Within B3LYP-D4/C-PCM with 12 explicit outer waters, [TiOF3(OH)]²⁻(aq) (square pyramidal, singlet) is found to have an average first-shell Ti–F distance of 1.914 Å, an average Ti–O(oxo) bond length of 1.699 Å, a mean titanium–oxygen distance for coordinated OH⁻ of 1.934 Å, a count of donated hydrogen bonds to outer-sphere water of 1 and a hydrogen-bond number NHB (donor: outer waters, acceptor: solute) of 8.